Simulation summary

We ran r2SCAN+U on Ca2MnRhO6 (P21/m, #11) (T/K = 300) and found that its phonon frequency below which 50% of the heat is carried is 86 cm^-1 and its phonon frequency below which 90% of the heat is carried is 215 cm^-1.

When Ag2BiF6 (Pmn21, #31) is calculated with DFT (r2SCAN) (remark: without LO-TO splitting), the highest optical phonon frequency at Γ is 386 cm^-1.

When TmBi (Fm-3m) is calculated with r2SCAN + SOC (remark: The undoped crystal's own electrons and holes change the coefficient by 10 μV/K or more up to 10²¹ per cm³ at 300 K, up to 10²¹ at 600 K and up to 10²¹ at 900 K, and the second set's often at heavier doping and lower temperature too. Those values, of which some even have their sign reversed, hang on the overlap, and on giving electrons and holes the same relaxation time. r2SCAN can close a real gap. In the DFT code and without spin-orbit coupling, HSE06 gives these bands no gap), the undoped Seebeck coefficient at 300 K is -6 uV/K, the undoped Seebeck coefficient at 600 K is -12 uV/K and the undoped Seebeck coefficient at 900 K is -18 uV/K.

We ran r2SCAN + SOC on conduction electrons in LiGaBr4 (P21/c, #14) and found that its absolute Seebeck coefficient S(T = 900 K) at doping level N = 1e+18 cm⁻³ is -620 uV/K, its absolute Seebeck coefficient S(T = 900 K) at doping level N = 1e+19 cm⁻³ is -423 uV/K, its absolute Seebeck coefficient S(T = 900 K) at doping level N = 1e+20 cm⁻³ is -238 uV/K and its absolute Seebeck coefficient S(T = 900 K) at doping level N = 1e+21 cm⁻³ is -104 uV/K.